Q: What does DFT-PBE give for RbNaH2O2 [Pm] (remark: doubtful)?
A: The hole eff. mass (directional harmonic avg.) is 1.954 m0.

Task: estimate the DFT-PBEsol result for BaSrZr2O6 [Amm2] (+2.4% biaxial strain in the (001) plane).
Answer: lattice parameter a 8.508 angstrom, cell parameter along the b axis 6.018 angstrom, c-axis length 5.787 angstrom, calculated density 5.642 g/cm^3, average nearest-neighbor distance ⟨d_NN⟩ 2.234 angstrom and minimum first-shell distance around Zr 2.075 angstrom

Q: What does DFT (r2SCAN) give for Co2Ni2AlSi7 [Fmm2]?
A: The V/N is 12.9 A^3/atom.

Q: What does vdW-DF-cx give for L10 CoNi (P = 15 GPa) (remark: without LO-TO splitting)?
A: The highest-frequency Γ mode without LO–TO splitting is 343 1/cm.